Simulation summary

- ordered Si0.5Ge0.25Sn0.25 [#115]: DFT (PBEsol) E_f 0.1 eV atom⁻¹